Within DFT (r2SCAN), InBSb2 in P-4m2, #115 (under uniaxial strain of +2% in the [100] direction) is found to have a volume per atom of 26.1 A^3/atom.
TlNaCu2Se2 in P-3m1 (on the lattice of KNaCu2Se2) was studied in hybrid DFT (HSE06), where its calculated bandgap equals 1.01 eV.
Within SevenNet-l3i5 (machine-learned potential), Sn7Ge6Pb3 in Pm, #6 is found to have an E_form of 0.09 eV/atom.
Within DFT (LDA), SnPtO4 in P2/m, #10 is found to have a volume per atom of 11.0 A^3/atom.
Pb2MgSSe2 in Imm2, #44 (under uniaxial strain of +1.5% in the [100] direction) was studied in DFT (LDA), where its strain energy equals 1.238 meV atom⁻¹ and its longitudinal stress in uniaxial tension (+) or compression (−) equals 1.114 GPa.
Rb2Cu2HfS4 in C222 was studied in DFT-PBEsol (remark: without LO-TO splitting), where its highest-frequency Γ mode without LO–TO splitting equals 382 cm^-1.
Within DFT (r2SCAN), Ta3Mg in P4/mmm, #123 (in the unit cell of Ta3In) is found to have a mean nearest-neighbour distance of 2.867 Å and a mean bond length between the Mg site and its 14 nearest neighbours of 3.133 Å.
KSrSb in F-43m, #216 was studied in DFT (r2SCAN), where its E_form equals -0.92 eV/atom.
Within DFT-PBEsol, BaZnGaSn2 in I-4m2, #119 (remark: without LO-TO splitting) is found to have a highest-frequency Γ mode without LO–TO splitting of 172 cm^-1.
CsInI2 in R-3m, #166 was studied in DFT-PBEsol, where its m_e* equals 0.42 m_0.
CsAuCdTe2 in Cmme, #67 was studied in DFT-PBEsol, where its bulk modulus B_0 equals 17 GPa.
Hg4Zn4S7Se in P3m1 was studied in DFT (r2SCAN) (remark: without LO-TO splitting), where its highest-frequency Γ mode without LO–TO splitting equals 334 cm^-1.
Within DFT (r2SCAN), CdHgSTe in Cm, #8 (strained +1.2% in shear between [010] and [001]) is found to have a strain energy of 0.208 meV atom⁻¹ and a σ_shear of 0.185 GPa.
Within MACE-MPA-0 (machine-learned potential), Al2In2PAsSb2 in Cm, #8 (under uniaxial strain of -1% in the [100] direction) is found to have a lowest q = 0 optical phonon frequency ν_opt (minus sign if imaginary) of 41.14 cm^-1.
Within vdW-DF-C09, RbY2TlSe4 in P-6m2, #187 (remark: doubtful: it includes the strain energy of another functional's geometry) is found to have an E_form of -1.70 eV/atom.
Within DFT (LDA), SrCaWMoO8 in I-4, #82 (remark: doubtful: it includes the strain energy of another functional's geometry) is found to have an E_form of -2.94 eV/atom.